compound  symmetry  case  functional  remark  surface energy [J/m2]
TlBa$_2$NbO$_6$ (thallium barium niobium oxide)  R-3, #148  (21-31)-oriented surface  r²SCAN  -  1.05
GdLu$_3$O$_6$ (gadolinium lutetium oxide)  Ia-3, #206  (110)-oriented surface  r²SCAN  -  1.41
Ag$_3$NbS$_4$ (silver niobium sulfide)  P-43m, #215  (311)-oriented surface  r²SCAN+rVV10  may be polar  0.59
KSc$_6$Zr$_2$N$_9$ (potassium scandium zirconium nitride)  Cmmm, #65  (010)-oriented surface  r²SCAN  -  0.88
Ca$_2$LaYGa$_2$O$_8$  Pmc2$_1$, #26  (001)-oriented surface  r²SCAN  -  1.15
LuAgS$_2$ (lutetium silver sulfide)  P3m1, #156  (10-11)-oriented surface  r²SCAN  -  0.52
TiNbCuZnGa$_4$  P4/mmm, #123  (113)-oriented surface  r²SCAN  -  1.58
α-VO(SO$_4$)  -  (001)-oriented surface  r²SCAN+U  -  0.15
HgCd$_3$Ta$_4$O$_{14}$ (mercury cadmium tantalum oxide)  R-3m, #166  (10-11)-oriented surface  r²SCAN  -  1.19
Ba$_3$SrRu$_2$O$_9$ (barium strontium ruthenium oxide)  P6$_3$/mmc, #194  (10-11)-oriented surface  r²SCAN  -  0.87
InAlP$_2$ (indium aluminum phosphide)  P4$_1$2$_1$2, #92  (101)-oriented surface  r²SCAN+rVV10  -  0.88
Cu$_4$Se$_3$ (copper selenide)  P6$_3$/m, #176  (0001)-oriented surface  r²SCAN  -  0.30
Mg$_6$V$_{11}$TcO$_{36}$ (magnesium vanadium technetium oxide)  Cm, #8  (100)-oriented surface  r²SCAN  -  0.62
delta-WN  -  (10-10)-oriented surface  r²SCAN  -  1.54
ScInAl$_2$O$_6$ (scandium indium aluminum oxide)  Pmc2$_1$, #26  (001)-oriented surface  r²SCAN  -  1.77
BaSi$_2$O$_5$  P2$_1$/c, #14  (100)-oriented surface  r²SCAN  -  0.83
Sc$_2$V$_3$C$_4$ (scandium vanadium carbide)  I4/m, #87  (001)-oriented surface  r²SCAN  -  1.72
Li$_3$Zn$_4$AsS$_8$  P-4, #81  (101)-oriented surface  r²SCAN  -  0.52
Zr3Te2  I4/mmm  (001) surface  LDA  -  0.16
MgRh$_2$Ga intermetallic  P6$_3$/mmc, #194  (10-10)-oriented surface  r²SCAN  -  1.50
Hf$_8$C$_5$ (hafnium carbide)  R-3m, #166  (0001)-oriented surface  r²SCAN  -  2.45
Li$_3$VO$_4$ (lithium vanadium oxide)  Pmn2$_1$, #31  (110)-oriented surface  r²SCAN+U+rVV10  -  0.65
CaInTe$_2$ (calcium indium telluride)  P4/mmm, #123  (111)-oriented surface  r²SCAN+rVV10  -  0.53
TlInCl$_2$ (thallium indium chloride)  Fm-3m, #225  (100)-oriented surface  r²SCAN+rVV10  perhaps lowered by a distortion  0.28